First-principles data

Crystal  Symmetry  System  Functional  Calculated band gap [eV]  experimental value
Rb3ScCl6  R-3  -  WC  4.1  -
CsIS2O  Cm, #8  -  DD-r2SCANH  3.1  -
Hg2Al  P63mc  -  LDA  0.0  -
Ta2MoSe4Te2  P3m1, #156  -3.6% [11-20] uniaxial strain  HISS  0.0  -
Ti2PdAg  Fm-3m, #225  keeping the Sc2PdAg lattice  GGA-PBEsol  0.0  -
CdSiF6  R-3  -  GLLB-SC  9.2  -
Ta5WN6  P-6, #174  -  HSE  0.0  -
YGaSe3  R3m, #160  keeping the YInSe3 lattice  SCAN0  1.7  -
GaAl3Sb4  P-43m, #215  -  GW (G₀W₀@r2SCAN)  1.2  -
Ba2SrIn2As2P2  Cm  -  HSE  1.0  -
chalcopyrite CdSnAs2  I-42d, #122  (100)-plane biaxial strain: -1.5%  r²SCAN  0.0  unstrained CdSnAs2 (chalcopyrite, I-42d): band gap = 0.26 eV (298 K)
Pb2OFBr  Cmme, #67  -  HSEsol  3.0  -
chalcopyrite MgGeP2  -  at 1.5 GPa  HSE  2.0  MgGeP2 (sphalerite, F-43m) at ambient pressure: band gap = 2.0 eV
HfSi3O8  Immm, #71  -  HSE  5.5  -
ScGaN2  R3m, #160  keeping the ScAlN2 lattice  PBEsol0  4.2  -
TaNbPt2S6Se2  Cm, #8  (001)-plane biaxial strain: -1.5%  GFN1-xTB (tight binding)  0.0  -